Computed values

crystal & case & functional & remark & result \\
\hline
gas-phase dissociative electron attachment e⁻ + TeMeCl → TeCl⁻ + CH3 & - & B2GP-PLYP-D3(BJ)//ωB97X-D3(BJ) & not checked against measurements & thermodynamic threshold energy at 0 K -0.10 eV \\
α-cristobalite SiO$_{2}$(101) at a hydroxyl coverage of 4.9 nm⁻² (one OH per silanol Si) & reaction O-H* + AlMe2(OiPr) → O-AlMe2* + iPrOH (first ligand exchange), 1.63 nm² cell & HSE06-D3(BJ)//r2SCAN+rVV10 & - & E$_{LUMO}$ − E$_{vac}$ of the slab after reaction, with any gaseous byproduct removed -1.48 eV \\